{"compound": "Ba3Sr3Se2Te4", "space_group": "C2", "method": "DFT-r2SCAN", "average volume per atom [Å³ per atom]": 39}